Computed values

r2SCAN+D4 predicts that ZrTeCl2 (No. 44) has a crystal density of 4.02 g/cm³ and a density of states at the Fermi level of 0.284 per eV per atom. r2SCAN meta-GGA gives LiPaRh2 (No. 225) a crystal density of 10.83 g/cm³, a signed distance to the hull of all other phases (positive above) of 159 meV atom⁻¹, an atomisation energy per atom of 5.29 eV per atom and a density of states at the Fermi level of 0.95 per eV per atom. r2SCAN meta-GGA gives Mn2AgHg (No. 225) a crystal density of 10.02 g/cm³, an atomisation energy per atom of 2.41 eV per atom and a density of states at the Fermi level of 0.51 per eV per atom. r2SCAN meta-GGA gives NaTaMoO6 (No. 146) a crystal density of 5.77 g/cm³ and a signed distance to the hull of all other phases (positive above) of 58 meV atom⁻¹. DFT (PBEsol) gives Cs2Na3(CN2)2(N3) (Fmm2) a crystal density of 3.38 g/cm³. r2SCAN meta-GGA gives Li2TlIn (Fm-3m) a crystal density of 6.98 g/cm³, a signed distance to the hull of all other phases (positive above) of 21 meV atom⁻¹, an atomisation energy per atom of 2.20 eV per atom and a density of states at the Fermi level of 0.30 per eV per atom. r2SCAN+rVV10 predicts that ordered GeTe0.5Se0.5 (No. 8) has a crystal density of 5.81 g/cm³ and an atomisation energy per atom of 3.43 eV per atom. r2SCAN meta-GGA predicts that Cs2W3O9(TeO3) (No. 173) has a crystal density of 6.45 g/cm³, a signed distance to the hull of all other phases (positive above) of -10 meV atom⁻¹ and an atomisation energy per atom of 5.61 eV per atom. r2SCAN meta-GGA predicts that Hf3RuRh2 (No. 164) has a crystal density of 13.64 g/cm³, a signed distance to the hull of all other phases (positive above) of 65 meV atom⁻¹, an atomisation energy per atom of 6.90 eV per atom and a density of states at the Fermi level of 0.79 per eV per atom. r2SCAN meta-GGA gives Li3Be2GeSi (No. 160) a crystal density of 2.43 g/cm³, a signed distance to the hull of all other phases (positive above) of 88 meV atom⁻¹, an atomisation energy per atom of 3.13 eV per atom and a density of states at the Fermi level of 0.20 per eV per atom. DFT (PBEsol) predicts that SrRh2Sb2 (No. 139) has a crystal density of 7.99 g/cm³ and a density of states at the Fermi level of 0.97 per eV per atom. r2SCAN+rVV10 predicts that TmAg2AsS4 (No. 3) has a crystal density of 5.88 g/cm³ and a signed distance to the hull of all other phases (positive above) of 47 meV atom⁻¹. r2SCAN+rVV10 gives ScBC (No. 194) a crystal density of 4.22 g/cm³, a signed distance to the hull of all other phases (positive above) of 31 meV atom⁻¹, an atomisation energy per atom of 6.77 eV per atom and a density of states at the Fermi level of 0.11 per eV per atom. r2SCAN+rVV10 predicts that CaAu2 (No. 74) has a crystal density of 10.94 g/cm³, a signed distance to the hull of all other phases (positive above) of -21 meV atom⁻¹, an atomisation energy per atom of 4.00 eV per atom and a density of states at the Fermi level of 0.30 per eV per atom. r2SCAN meta-GGA predicts that BaMg2Al2 (No. 139) has a crystal density of 2.89 g/cm³, a signed distance to the hull of all other phases (positive above) of 26 meV atom⁻¹, an atomisation energy per atom of 2.69 eV per atom and a density of states at the Fermi level of 0.46 per eV per atom. r2SCAN+rVV10 gives ScCu2Si2 (No. 139) a crystal density of 5.27 g/cm³, a signed distance to the hull of all other phases (positive above) of -36 meV atom⁻¹, an atomisation energy per atom of 4.96 eV per atom and a density of states at the Fermi level of 0.20 per eV per atom. DFT (PBEsol) gives CsPoF5 (No. 99) a crystal density of 4.34 g/cm³. r2SCAN meta-GGA predicts that ScCoSn (No. 62) has a crystal density of 7.06 g/cm³, a signed distance to the hull of all other phases (positive above) of 94 meV atom⁻¹, an atomisation energy per atom of 4.39 eV per atom and a density of states at the Fermi level of 0.59 per eV per atom. r2SCAN meta-GGA gives LiPdH (No. 123) a crystal density of 6.24 g/cm³, a signed distance to the hull of all other phases (positive above) of 19 meV atom⁻¹ and a density of states at the Fermi level of 0.14 per eV per atom. HSE06 hybrid DFT predicts that Ag2Te (No. 14) has a crystal density of 7.44 g/cm³ and a signed distance to the hull of all other phases (positive above) of 17 meV atom⁻¹. Measurements on it find a density of 8.5 g/cm³ (hessite). DFT (PBEsol) predicts that PtRhO2 (No. 166) has a crystal density of 11.76 g/cm³ and a density of states at the Fermi level of 0.10 per eV per atom. r2SCAN+rVV10 predicts that Sc3Hg3CN (No. 156) has a crystal density of 9.21 g/cm³, a signed distance to the hull of all other phases (positive above) of -8 meV atom⁻¹, an atomisation energy per atom of 4.32 eV per atom and a density of states at the Fermi level of 0.53 per eV per atom. r2SCAN meta-GGA predicts that 3R-AgFeO2 has a crystal density of 6.57 g/cm³, a signed distance to the hull of all other phases (positive above) of -6 meV atom⁻¹ and an atomisation energy per atom of 4.42 eV per atom. In experiments on AgFeO2 (R-3m), the density is 6.39 g/cm³ (delafossite, single crystal, Berman balance in toluene). r2SCAN meta-GGA predicts that ordered Ba0.5Sr0.5GeO3 (No. 15) has a crystal density of 4.89 g/cm³, a signed distance to the hull of all other phases (positive above) of 46 meV atom⁻¹ and an atomisation energy per atom of 5.34 eV per atom.